DFT results

HSE06 run on NaLiCuF₆ in No. 149, (11-20)-oriented surface, 7.5 Å slab (remark: doubtful: it includes the strain energy of another functional's geometry) finished: surface formation energy = 0.03 J/m²
HSE06 run on Au₅Ag in No. 189, (10-10)-oriented surface, 17.2 Å slab (remark: doubtful: it includes the strain energy of another functional's geometry) finished: surface formation energy = 1.00 J/m²
PBEsol run on ZrTi2WN2 in Amm2, (010) surface, 3.5 Å film finished: surface formation energy = 2.39 J/m²
HSE06 run on B11 TiAu in No. 129, (100)-oriented surface, 8.3 Å slab (remark: doubtful: it includes the strain energy of another functional's geometry) finished: surface formation energy = 2.04 J/m²
PBEsol run on CrAs₂ (chromium diarsenide) in No. 12, (100)-oriented surface, 7.6 Å slab finished: surface formation energy = 1.15 J/m²
PBEsol run on Mg₃Pd₂Ag₃ in No. 189, (10-10)-oriented surface, 12.6 Å slab finished: surface formation energy = 1.34 J/m²
HSE06 run on Pd4Ag3 in I4/mmm, (001) surface, 14.0 Å film (remark: doubtful: it includes the strain energy of another functional's geometry) finished: surface formation energy = 0.86 J/m²
PET-OMat-S (machine-learned potential) run on BaAu₃Si in No. 107, (100)-oriented surface, 7.0 Å slab finished: surface formation energy = 0.58 J/m²
MACE-MPA-0 (machine-learned potential) run on FeCoNi in No. 123, (110)-oriented surface, 5.2 Å slab finished: surface formation energy = 2.39 J/m²
vdW-DF-cx run on Sc₂TiZn₃ in No. 123, (110)-oriented surface, 9.1 Å slab (remark: doubtful: it includes the strain energy of another functional's geometry) finished: surface formation energy = 1.70 J/m²
HSE06 run on Fe₄Pt₄Ni in No. 139, (110)-oriented surface, 11.4 Å slab (remark: doubtful: it includes the strain energy of another functional's geometry) finished: surface formation energy = 1.78 J/m²
HSE12s run on BaPdGe3 in I4mm, (100) surface, 4.5 Å film (remark: doubtful: it includes the strain energy of another functional's geometry) finished: surface formation energy = 0.74 J/m²